{"formula": "stibnite Sb2S3", "xc": "r²SCAN+D3", "remark": "of the electrons alone, at long wavelengths", "refractive index": 3.34, "birefringence": 0.909, "experiment": "refractive index 4.49 (stibnite, single crystal, at 589 nm, smaller of two measured principal indices), size of the birefringence 0.61 (stibnite, single crystal, at 610 nm, difference of two measured principal indices)"}
{"formula": "CdI2-type CoBr2", "case": "on the r2SCAN+U+rVV10 structure", "xc": "r²SCAN+U+rVV10 with independent particles and HSE06's gap, at 589 nm", "refractive index": 2.09, "birefringence": 0.0704}
{"formula": "NaBrO3", "sg": "P213", "case": "on the r2SCAN+D4 structure", "xc": "r2SCAN", "remark": "of the electrons alone, at long wavelengths", "refractive index": 1.64, "birefringence": 0.000, "experiment": "refractive index 1.611 (cubic, at 694.3 nm)"}
{"formula": "MgTe2O5", "sg": "Pbcn", "xc": "BLYP", "remark": "of the electrons alone, at long wavelengths", "refractive index": 2.07, "birefringence": 0.120}